Compound; System; Theory; Remark; Enthalpy at 298 K relative to the separated reactants [kJ/mol]
reactant complex of the gas-phase reaction Mo(MeCp)(CO)(NO) + SiH3OH → MoH(OSiH3)(MeCp)(CO)(NO); "singlet; second reactant: a molecular model of a lone silanol, in its smallest model; surface modeled: silica"; PBE0-D3(BJ)//ωB97X-D3(BJ); not checked against measurements; -165.3